DFT results

pristine W(110), W atom (in C5O5W; bonded to 5 C, and to 3 W of the surface) of the adsorbed product of the step W(CO)6 → W(CO)5* + CO*, adsorbed at an areal density of 0.88/nm²
functional: PBEsol ΔSCF on r2SCAN+rVV10 geometries
remark: its lab check passed, but had no case like this; the product may have lower forms; less sure for a transition metal in a compound
core-level W 4f7/2 binding energy (from the Fermi level, calibrated to one measured line): 31.03 eV
core-level W 4f7/2 binding-energy shift (relative to the substrate's own line): -0.36 eV

amorphous Al2O3 with 7.2 OH per nm², W atom (bonded to O and 4 Cl, and to O of the surface) of intact adsorbed WOCl4, coverage 0.90 per nm²
functional: HSE06 ΔSCF on r2SCAN+rVV10 geometries
remark: its lab check passed, but had no case like this; one small patch, and a learned potential made the glass; the surface is metastable, as it has a lower form; its calibration, in a metal, may not carry over; a bond of the surface opens; less sure, as electrons probably drifted into a level that the hole pulls down; functionals disagree widely; less sure for a transition metal in a compound
core-level W 4f7/2 binding energy (from the vacuum level of the adsorbate-free surface, calibrated to one measured line): 41.64 eV